KAlTe2 (space group P42/m, No. 84), -1.5% biaxial strain in the (001) plane; DFT-PBEsol; computed lowest direct band-gap energy E_dir: 2.166 eV
C14H4F6N4 (space group P-1); rVV10; E_form: -0.48 eV atom⁻¹
Zr3Co3Zn2Hg (space group Amm2), Amm2 order with 50% unlike pairs; DFT-r2SCAN; DOS within ~0.4 eV of EF: 0.699 states/eV per atom; spin polarisation of the electronic states near the Fermi level: -10.41 %; maximum spin magnetic moment on a single atom: 1.607 μB; total energy minus that of the Amm2 configuration in which 33% of pairs are unlike: -22.93 meV/atom
CAsF5N2OSe2 (space group P21/c, No. 14), on the lattice of CAsF5N2OS2; rVV10 (remark: doubtful); hole conductivity effective mass (directional harmonic mean): 4.385 m0
YSc4N5 (space group R-3m), -2% uniaxial strain along [1-100]; DFT-r2SCAN; strain energy per atom: 6.093 meV/atom; axial stress under uniaxial loading (tensile positive): -7.753 GPa
Zn4Sn2Te3Se3 (space group C2/m, No. 12); DFT-r2SCAN (remark: doubtful: the gap is so narrow that the bands may be crossed or inverted); computed band gap: 0.03 eV
Cu2Al (space group Immm, No. 71); DFT-PBEsol; atomic volume: 12.3 Å³/atom
Pb4SSe2Te (space group R3m, No. 160), R3m order with 10% unlike pairs; DFT-HSE06; E_form: -0.55 eV atom⁻¹
TiRh (space group P4/mmm, No. 123), -3% uniaxial strain along [001]; TM (remark: doubtful); strain energy per atom: 2.958 meV/atom
CuAgC4N6 (space group Amm2), +2% biaxial strain in the (001) plane; r2SCAN0; computed lowest direct band-gap energy E_dir: 4.703 eV
HfZr2CoNi2Al3 (space group Amm2), +2% biaxial strain in the (001) plane; DFT-HSE06; atomic volume: 15.9 Å³/atom
Pb6Zn4Se4TeS5 (space group Pm, No. 6); PET-MAD-S 1.6 (machine-learned potential); Voigt–Reuss–Hill shear modulus: 20.15 GPa; Young's modulus (Voigt–Reuss–Hill average): 52.45 GPa; isotropic Poisson ratio (VRH): 0.301; longitudinal wave speed cL in a polycrystal: 3.269 km/s; polycrystalline transverse sound velocity: 1.744 km/s; Debye temperature (elastic): 194.7 K
LaLuO3 (space group Imma, No. 74); DFT-r2SCAN; polycrystalline transverse sound velocity: 2.930 km/s; Debye temperature (elastic): 396.5 K
ZrPd6Ga (space group Cmmm, No. 65), P4/mmm order; DFT-PBEsol (remark: doubtful: it relaxed to a cell whose proportions differ from the given one's by over 8%); DOS within ~0.4 eV of EF: 0.451 states/eV per atom
Nb2GaC MAX phase (space group P63/mmc, No. 194), +2.4% uniaxial strain along [11-20], other dimensions held; rev-vdW-DF2; computed band gap: 0.00 eV
Bi2O2Te (space group I4/mmm); DFT-PBEsol; E_form: -0.95 eV atom⁻¹
HgMg4SSe4 (space group R3m, No. 160); DFT-PBEsol; atomic volume: 26.0 Å³/atom
Ta4OsFe3 (space group P4/mmm, No. 123); PET-OMat-S (machine-learned potential); atomic volume: 15.0 Å³/atom
RbTe (space group Pbam), +2.4% uniaxial strain along [100]; HSE06@PBE; computed band gap: 1.59 eV
ScTiRu6B (space group P4/nmm, No. 129); DFT-PBEsol; computed band gap: 0.00 eV
GeGa2Te4 (space group R-3m, No. 166); rev-vdW-DF2; DOS within ~0.2 eV of EF: 0.411 states/eV per atom
VZrPtS6 (space group P3m1); rev-vdW-DF2; DOS within ~0.2 eV of EF: 0.297 states/eV per atom; spin polarisation of the electronic states near the Fermi level: 70.98 %; maximum spin magnetic moment on a single atom: 1.173 μB
RuPN (space group Cm); PET-OMat-S (machine-learned potential); atomic volume: 11.7 Å³/atom
CoRu5Sn6 (space group C2/m), -2.4% biaxial strain in the (001) plane; CHGNet 0.3.0 (machine-learned potential); strain energy per atom: 6.856 meV/atom; mean in-plane stress σ∥ (positive = tensile): -2.351 GPa